## AgYO2 in P63/mmc, #194, -1.5% biaxial strain parallel to (11-20)
PET-OMAD-S (machine-learned potential) results
volume per atom: 15.9 Å³/atom

## TiLuAl2O6 in P4/mmm
SevenNet-0 (machine-learned potential) results
formation energy: -2.74 eV per atom